Computed values

- Mn<sub>2</sub>Pt<sub>5</sub>Al (Pbam, orthorhombic): r2SCAN meta-GGA (remark: the magnetic order is undecided) max. atomic moment 4.07 μ_B, magnetisation μ<sub>0M</sub> 0.00 T, magnitude of the spin polarization at the Fermi level 0.00 %, ferromagnetic stabilization energy relative to the lowest competing magnetic order -5 meV per magnetic atom